cubic TiV2O4 in Fd-3m
functional: Boltzmann equation in r2SCAN+U
proportion of κ_lat due to intermode phonon tunnelling at 300 K (Boltzmann transport, r²SCAN+U): 1.92 %
r2SCAN+U BTE mode-averaged phonon linewidth normalized by frequency at 300 K: 0.68 %

margarosanite (Ca2PbSi3O9)
functional: r2SCAN
calculated density: 4.35 g/cm³
energy above the convex hull of competing phases: -4 meV atom⁻¹
cohesive energy E_c: 6.06 eV per atom
experiment: density 4.31 g/cm³ (margarosanite)